| compound | case | method | remark | thermochemical threshold at 0 K [eV] |
|---|---|---|---|---|
| the gas-phase dissociative ionization e⁻ + ZrCpH3 → ZrCpH2⁺ + H + 2 e⁻ | - | ωB97M-V//ωB97X-D3(BJ) | not checked against measurements | 9.39 |
| dissociative (e,2e) reaction of gas-phase GeHF₃ leading to neutral GeHF₂ and the F⁺ ion | - | B2GP-PLYP-D3(BJ)//ωB97X-D3(BJ) | not checked against measurements | 22.84 |
| gas-phase dissociative electron attachment e⁻ + Ti(NCO)(OMe)3 → Ti(OMe)3 + NCO⁻ | - | ωB97M-V//ωB97X-D3(BJ) | not checked against measurements | 0.73 |
| gas-phase dissociative ionization e⁻ + AlH(NEtMe) → AlH⁺ + NEtMe + 2 e⁻ | - | ωB97M-V//ωB97X-D3(BJ) | not checked against measurements | 10.46 |
| the gas-phase dissociative electron attachment e⁻ + ZnCpCl → ZnCp⁻ + Cl | - | B2GP-PLYP-D3(BJ)//ωB97X-D3(BJ) | not checked against measurements | 2.42 |
| the gas-phase dissociative electron attachment e⁻ + AsH2(NEt2) → AsH(NEt2)⁻ + H | - | CCSD(T)//ωB97X-D3(BJ) | not checked against measurements | 1.83 |
| gas-phase dissociative ionization e⁻ + Si(NMe2)3(OiPr) → Si(NMe2)3 + OiPr⁺ (rearranged) + 2 e⁻ | - | PBE0-D3(BJ)//ωB97X-D3(BJ) | not checked against measurements | 10.63 |
| loss of F⁻ from SbHF₂ on gas-phase electron attachment to leave neutral SbHF | - | ωB97M-V//ωB97X-D3(BJ) | not checked against measurements | 1.27 |
| dissociative electron attachment to gas-phase Cd(OH)₂ producing Cd(OH)⁻ and OH | - | PBE0-D3(BJ)//ωB97X-D3(BJ) | not checked against measurements | 1.69 |
| gas-phase dissociative electron attachment e⁻ + ZrMe(OMe) → ZrMe + OCH3⁻ | - | ωB97M-V//ωB97X-D3(BJ) | not checked against measurements; a ground state's spin is unsure | 3.41 |
| gas-phase dissociative ionization e⁻ + (SiMeCl2)2 → CH3SiClSiCl2CH3⁺ (rearranged) + Cl + 2 e⁻ | parent molecule: 1,1,2,2-tetrachloro-1,2-dimethyldisilane | B2GP-PLYP-D3(BJ)//ωB97X-D3(BJ) | not checked against measurements | 11.47 |
| gas-phase ion-pair formation e⁻ + ZnEt(OSiH3) → ZnEt⁺ + SiH3O⁻ + e⁻ | - | PBE0-D3(BJ)//ωB97X-D3(BJ) | not checked against measurements | 8.35 |
| loss of Br⁻ from RhBr(CO) on gas-phase electron attachment to leave neutral Rh(CO) | - | PBE0-D3(BJ)//ωB97X-D3(BJ) | not checked against measurements | -0.37 |
| reaction WOCl₃(g) + e⁻ → WOCl₂⁺(g) + Cl⁻(g) + e⁻ | - | ωB97M-V//ωB97X-D3(BJ) | not checked against measurements | 8.95 |
| dissociative electron attachment to gas-phase MoCl₄(NH₂) producing MoCl₄⁻ and NH₂ | - | B2GP-PLYP-D3(BJ)//ωB97X-D3(BJ) | not checked against measurements | -0.37 |
| gas-phase dissociative ionization e⁻ + SiCl(OEt) → SiCl + OEt⁺ (rearranged) + 2 e⁻ | - | ωB97M-V//ωB97X-D3(BJ) | not checked against measurements | 11.09 |
| reaction SnH₂(CF₃)(g) + e⁻ → SnH(CF₃)⁺(g) + H⁻(g) + e⁻ | - | r²SCAN-D4//ωB97X-D3(BJ) | not checked against measurements | 10.11 |
| the gas-phase dissociative electron attachment e⁻ + IF3 → IF2 + F⁻ | - | r²SCAN-D4//ωB97X-D3(BJ) | not checked against measurements | -0.31 |
| the gas-phase ion-pair formation e⁻ + Mo(CO)5(OH2) → Mo(CO)5⁻ + H2O⁺ + e⁻ | - | PBE0-D3(BJ)//ωB97X-D3(BJ) | not checked against measurements | 11.15 |
| gas-phase dissociative ionization e⁻ + Mo(NtBu) → Mo⁺ + NtBu + 2 e⁻ | - | PBE0-D3(BJ)//ωB97X-D3(BJ) | not checked against measurements; a ground state's spin is unsure | 10.16 |
| gas-phase dissociative electron attachment e⁻ + Ta(NtBu)Br2 → TaBr2 + NtBu⁻ | - | PBE0-D3(BJ)//ωB97X-D3(BJ) | not checked against measurements; a ground state's spin is unsure | 5.86 |
| dissociative (e,2e) reaction of gas-phase Mo(O)H₂ leading to neutral MoH₂ and the O⁺ ion | - | ωB97M-V//ωB97X-D3(BJ) | not checked against measurements | 20.13 |
| gas-phase ion-pair formation e⁻ + BHMe → BMe⁺ + H⁻ + e⁻ | - | PBE0-D3(BJ)//ωB97X-D3(BJ) | not checked against measurements | 11.26 |
| the gas-phase ion-pair formation e⁻ + ZrCl(NH2)2 → Zr(NH2)2⁺ + Cl⁻ + e⁻ | - | B2GP-PLYP-D3(BJ)//ωB97X-D3(BJ) | not checked against measurements | 7.96 |